DFT results

compound  symmetry  system  method  remark  result
interfacial N dangling bond backed by two Si and one Ga, with F added, in Si$_3$N$_4$ on the polar faces of Al$_{0.25}$Ga$_{0.75}$N  -  1.4 Å inside a-Si$_3$N$_4$, from interface 1, the metal face (0001) of Al$_{0.25}$Ga$_{0.75}$N against Si$_3$N$_4$  DFT-HSE06  one site in one model  net spin magnetic moment in charge state 0 0.00 μB; F–N bond length, the shortest bond of the F atom, in charge state 0 1.434 Å; net atomic charge on the F atom from IAO population analysis, charge state 0 -0.21 e
monoclinic Ga$_2$O$_3$  -  potassium dopant on a gallium site (KGa), charge -1, spin 1/2, on the Ga site with 6 O at a mean 2.00 Å, about C1 symmetry, nucleus: O with 3 Ga at 1.85 to 1.97 Å, 2.5 Å from the atom with the most spin  DFT-HSE06  this charge is never the stable one  Fermi contact hyperfine coupling a$_{iso}$ of ¹⁷O -33.4 MHz; uniaxial hyperfine constant b of the oxygen-17 nucleus (A∥ = a + 2b) -20.8 MHz; nuclear quadrupole coupling constant of ¹⁷O 3.35 MHz; asymmetry parameter η 0.61; net unpaired spin inside the atomic Voronoi polyhedron 0.119 electrons; N$_s$↑ − N$_s$↓ in the atom's PAW sphere 0.005 electrons
intact Si–O bond near the interface between Al$_2$O$_3$ and Si(001)  -  0.0 Å into the Si from interface 1, the upper (001) face of Si against Al2O3, total charge 0, reaction: Si-O + HF → Si-F + H-O  r2SCAN + transition-state theory with a kT/h prefactor  one path at one site in one model; not checked against measurements  common logarithm of the forward rate coefficient in s⁻¹, with zero-point correction, at 125 °C -15.9; common logarithm of the forward rate coefficient in s⁻¹, with zero-point correction, at 400 °C -3.9; base-10 logarithm of the reverse rate constant (s⁻¹) including zero-point energy at 125 °C 1.6; base-10 logarithm of the reverse rate constant (s⁻¹) including zero-point energy at 400 °C 6.4
amorphous phase of In-Ga-Zn-O with 2:1:3 cation stoichiometry  -  In atom (bonded to 6 O; 3.77 Å from the defect) at an O vacancy holding one H (charge +1; as H on metal; the missing O was bonded to 4 In; nearest metals In at 2.1 Å, In at 2.2 Å, In at 2.4 Å, In at 2.7 Å and Zn at 3.0 Å)  HSE06 on r2SCAN geometries  such values missed their lab check, which had only other elements; a learned potential made the glass; the sign means little, as η is near 1  ¹¹⁵In nuclear quadrupole coupling constant (C_Q) 148 MHz
zinc-blende GeSi  F-43m  Mn on Si's site  DD-RSH-CAM  may be too deep; unreliable, as a larger cell changes the relaxation energy greatly; this method missed its lab check on levels  relaxation energy E$_{rel}$ (electron capture, initial charge 0) 0.11 eV
clean ($\bar{1}$11) face of HfO$_2$ in the monoclinic phase  -  surface Hf atom (bonded to 5 O, and to Cl of the adsorbate; 0.8 Å below the adsorbate-free surface's top heavy atom) beside the adsorbed product of the step TiCl3* → TiCl2* + Cl* (earlier: TiCl4 dissociates at its bond to Cl), θ = 0.76 nm⁻²  PBEsol ΔSCF on r2SCAN+rVV10 geometries  its lab check passed, but had no case like this; its calibration, in a metal, may not carry over; the product may have lower forms; less sure for a transition metal in a compound  E$_B$(Hf 4f7/2) (adsorbate-free surface E$_{vac}$ = 0, calibrated to one experimental line) 21.27 eV
initially clean Mo(110) with 3.6 H atoms added per nm²  -  recoil ejection of H from the surface, one trajectory with 3.306 eV imparted along the outward normal to the topmost atom, H, held to the surface by 3 H-Mo bonds, 0.84 nm² surface cell at 0 K  r2SCAN molecular dynamics  -  normal component of the H kinetic energy after 2.19 fs 2.82 eV; normal component of the H kinetic energy after 4.71 fs 1.83 eV; normal component of the H kinetic energy after 7.39 fs 1.02 eV; normal component of the H kinetic energy after 11.99 fs 0.44 eV; normal component of the H kinetic energy after 18.72 fs 0.21 eV
single sheet of InS in the GaSe structure type on a polar single sheet of In$_2$S$_3$ in the α-In$_2$Se$_3$ structure type  -  1×1 on 1×1 cells, the polar layer strained to fit, as the polar layer's dipole switches from away from GaSe-type InS to toward it  r2SCAN+rVV10  not checked against measurements  ΔE per unit area 0.51 meV/Å^2; change in electrostatic potential difference (top vacuum minus bottom vacuum) 3.219 V; change in the mean electrostatic potential at GaSe-type InS's atoms relative to the polar layer's 1.583 V
individual Sb atom on an uncovered GaAs(110) substrate  -  not reacted with the substrate  DFT-PBEsol  the same calculation in r2SCAN+rVV10 missed its lab check  energy gain on adsorption of an isolated atom, E(slab) + E(free atom) − E(adatom/slab) 2.22 eV
polar orthorhombic (Pca21) Hf0.5Zr0.5O2 with Ba on 6.25% of the cation sites and Nb on 12.5% of the cation sites  -  stress-free, one quasi-random Hf13Zr13Nb4Ba2O64 cell, single domain, axis 1 the long one and 3 along the polarization as counted from fluorite  DFT-HSE06  not checked against measurements  stress-form piezoelectric constant (e33) -2.07 C m⁻²; stress-form piezoelectric constant (e31) -3.66 C m⁻²; stress-form piezoelectric constant (e32) -2.69 C m⁻²; stress-form piezoelectric constant (e15) -0.51 C m⁻²; stress-form piezoelectric constant (e24) 0.38 C m⁻²
aqueous SiH$_2$(GeH$_3$)-OH + HF$_2$⁻ reaction (Si–O cleavage, SiGe cluster model)  -  3 additional explicit water molecules, 1 M etchant, associative mechanism  ωB97M-V/SMD//B3LYP-D4  this method missed its lab check  electronic energy change on forming the reactant complex from the isolated reactants -36.8 kJ/mol; relative electronic energy of the first intermediate (adduct, separated reactants = 0) -29.7 kJ/mol; electronic energy of the second transition state (2 hydrogen transfers) with respect to the isolated reactants -12.2 kJ/mol; ΔE$_{el}$(separated reactants → adduct IM2) -48.4 kJ/mol; E$_{elec}$(PC) rel. to isolated reactants -68.9 kJ/mol
amorphous In-Ga oxide (In:Ga = 2:1)  -  O atom (bonded to 4 In; 2.58 Å from the defect) at an O vacancy (charge 0; the missing O was bonded to 2 In and 1 Ga; nearest metals In at 1.7 Å, Ga at 1.9 Å, In at 2.4 Å, In at 3.4 Å and In at 3.4 Å)  DFT-r2SCAN  such values missed their lab check; a learned potential made the glass; it may ionize in a larger cell; the sign means little, as η is near 1  ¹⁷O quadrupolar coupling constant C_Q 2.41 MHz; electric field gradient asymmetry parameter 0.91